| crystal | case | method | remark | segregation energy relative to a substitutional site in bulk Au (negative = favorable segregation) [eV] |
|---|---|---|---|---|
| K at the Σ5 (310)[001] symmetric tilt grain boundary in fcc Au | substituting for Au 3.2 Å from the boundary plane, one solute atom per 0.54 nm² | r2SCAN | this method missed its lab check; may depend strongly on the coverage | -1.17 |